Simulation summary

## gallium zinc oxide (amorphous, 1 Ga per 1 Zn), 90 O atoms, defect-free, quenched sample 8
LAK on r2SCAN geometries results
remark: such values missed their lab check; a learned potential made the glass
all-site mean magnitude of C_Q (e²qQ/h) for ¹⁷O: 3.93 MHz
mean absolute ¹⁷O quadrupolar coupling constant C_Q over the 53 sites coordinated by 3 metal atoms: 4.64 MHz
mean absolute ¹⁷O quadrupolar coupling constant C_Q over the 35 sites coordinated by 4 metal atoms: 2.78 MHz

## hafnium dioxide (HfO₂) (P4₂/nmc), interstitial Mn atom
DFT-HSE06 results
remark: this charge state isn't settled
Mn–O nearest-neighbour bond length for charge 0: 2.16 Å
Mn–O nearest-neighbour bond length for charge -1: 2.16 Å
Mn–O nearest-neighbour bond length for charge -2: 2.01 Å